{"formula": "H2O on a Si(100)-(2×1) slab whose dimers each hold one NH2 and one H, with all NH2 on the same side of the row", "case": "molecular adsorbate, areal density 0.85 nm⁻²", "xc": "HSE06-D3//r2SCAN+rVV10", "remark": "not checked against measurements", "E_slab+ads − E_slab − E_ads,free [eV]": -0.52}
{"formula": "atomic O adsorbed on α-cristobalite SiO2(101) with 4.9 F per nm²", "case": "areal density of adsorbates: 0.61 nm⁻²", "xc": "HSE06-D3//r2SCAN+rVV10", "remark": "not checked against measurements; a bond of the surface opens", "E_slab+ads − E_slab − E_ads,free [eV]": -0.84, "adsorption energy relative to ½ O2 [eV]": 1.88}
{"formula": "O(ads) on bare GaAs(110), atomic adsorption", "case": "areal density of adsorbates: 0.74 nm⁻²", "xc": "HSE06-D3//r2SCAN+rVV10", "remark": "the same calculation in r2SCAN+rVV10 missed its lab check; a bond of the surface opens", "E_slab+ads − E_slab − E_ads,free [eV]": -4.15, "adsorption energy relative to ½ O2 [eV]": -1.43}
{"formula": "SiCl3OC(CH3)(CHC(CH3)(O))/NiSi2(111) (Si-terminated)", "xc": "optB88-vdW//rev-vdW-DF2", "remark": "the same calculation in rev-vdW-DF2 missed its lab check; a lower, chelated state may have been missed", "chemisorption or physisorption energy (negative if bound) [eV]": -1.83, "formation energy with respect to gaseous CH4, H2O, SiH4, HCl and H2 [eV]": 0.45}
{"formula": "SnCl4 on hydroxylated anatase TiO2(001) with 4.7 terminal OH per nm²", "case": "molecular adsorbate, areal density 0.78 nm⁻²", "xc": "HSE06-D3//r2SCAN+rVV10", "remark": "not checked against measurements; the real surface's reconstruction is left out", "E_slab+ads − E_slab − E_ads,free [eV]": -0.96}
{"formula": "acetic acid adsorbed on fluorinated wurtzite ZnO(10-10), with 11.9 F per nm²", "case": "coverage 0.75 per nm², intact", "xc": "HSE06-D3//r2SCAN+rVV10", "remark": "not checked against measurements; the surface is metastable, as it has a lower form", "E_slab+ads − E_slab − E_ads,free [eV]": -1.16}
{"formula": "AlH2(acac) adsorbed on Rh(111)", "case": "acac: acetylacetonate", "xc": "rev-vdW-DF2", "remark": "this method missed its lab check; some starts fell apart, so it may be short-lived", "chemisorption or physisorption energy (negative if bound) [eV]": -2.59, "formation energy w.r.t. Al(s) + CH4(g) + H2O(g) + H2(g) [eV]": 1.64}
{"formula": "InMe3 adsorbed on bare cubic TaN(100), distorted", "case": "coverage 0.65 per nm², intact", "xc": "vdW-DF2", "remark": "the same calculation in r2SCAN+rVV10 missed its lab check; the thin slab distorts; the surface is metastable, as it has a lower form; at best metastable, as a reacted form is lower in r2SCAN+rVV10", "E_slab+ads − E_slab − E_ads,free [eV]": -0.69}